Simulation summary

Calculations on the (110) surface plane of SnAuCu (space group #216) (6.4 Å film) with PET-MAD-S 1.6 (machine-learned potential) yield an E_surf of 0.9 J/m^2.